Calculated properties

Neutral antisite In on the Li sublattice (InLi) (next to 4 In and 4 Li) in InNiLi2 [F-43m] (32-atom supercell) was studied in PBE, where its electronic density of states near the Fermi level (within about 0.4 eV) equals 0.422 states/eV per atom. A sheet of Sn2TiS6 was studied in WC, where its ionization energy equals 6.32 eV. A neutral H interstitial in AlF3 [Pm-3m] (32-atom cell) was studied in r²SCAN, where its total magnetization of the cell equals 1 Bohr magnetons and its largest local magnetic moment (spin contribution) equals 0.394 Bohr magnetons. A P dopant on a N site (PN) (site 1 of 3) in Ti8CN7 [Cmmm] (doped with 7.14% phosphorus) was studied in TPSS, where its electronic density of states near the Fermi level (within about 0.4 eV) equals 0.408 states/eV per atom. Within PBE, the ferroelectric NbLiO3(11-20) surface (5.1 Å thin film) is found to have an ionization energy of 6.33 eV. Within LDA (VWN), the (110) surface of VMn [Pm-3m] (8.0 Å film) (remark: doubtful) is found to have a calculated E_gap of 0.00 eV. Within BLYP, the InScY2N4(1 0 0) surface [I4/mmm] (11.9 Å thin film) (remark: doubtful: it includes the strain energy of another functional's geometry) is found to have a surface energy of 0.63 J/m². A Hf dopant on a Zr site (Hf_Zr) in V2Zr [I4_1/amd] (12.5% Hf-doped, under -1.2% (001) epitaxial strain) was studied in PBEsol, where its unit-cell parameter a equals 5.068 Å, its lattice parameter c equals 7.425 Å, its mean dopant–neighbour distance over the 16 closest atoms equals 3.028 Å and its ΔV/V (per-atom volumes) equals -0.174 %. Within PET-OMat-S (machine-learned potential), In2Al3Ga3As8 [C2] is found to have a B_0 of 59 GPa. A sheet of BiYI6 [R3] (1 monolayer) was studied in PBE+D3(BJ), where its EA equals 3.40 eV. Within PBE, CoFeTi2 [P4/mmm] is found to have a unit-cell parameter a of 4.208 Å and a lattice parameter c of 2.959 Å. The (11-20) surface of MgGePAs [R3m] (4.0 Å film) was studied in PBE+D3, where its ionization energy equals 5.66 eV.